First-principles data

Formula & Symmetry & Functional & Result \\
\hline
Bi2 Cs2 Rb2 Zn1 & No. 166 & r2SCAN+rVV10 & conduction-band effective mass 0.25 m_e \\
Ba1 Ni1 O8 S2 & No. 12 & HSE06 hybrid DFT & theoretical band gap 5.8 eV \\
Cr1 Mg1 Mn5 O24 P6 & No. 1 & r2SCAN+U & average Bader volume of Mg 5.1 Å^3; average Bader volume of Mn 9.6 Å^3; average Bader volume of Cr 7.6 Å^3; average Bader volume of P 2.8 Å^3; average Bader volume of O 15.2 Å^3 \\
Ag1 Mg2 N1 & No. 63 & r2SCAN meta-GGA & mean atomic volume 15 Å^3/atom \\
La2Rh2Al & C2/c & r2SCAN meta-GGA & density of electronic states at ε_F 0.43 per eV per atom \\
double perovskite Ba₂NiMoO₆ & - & r2SCAN+U & nearest-neighbour Mo–O distance 1.93 Å; nearest-neighbour Ni–O distance 2.11 Å; nearest-neighbour Ba–O distance 2.85 Å \\
Sc3IrO & Cmcm & r2SCAN meta-GGA & hyperbolic spectral bandwidth Δ(ħω) 0.00 eV; average interband ε₂ between 800 and 2500 nm 29 \\
Sc5Al & Cmmm & r2SCAN meta-GGA & shear modulus 41.2 GPa; Young's modulus of elasticity 101 GPa; transverse contraction ratio 0.23; theoretical density 3.03 g/cm³; bulk modulus −V(∂P/∂V) 62.4 GPa; A^U 0.84 \\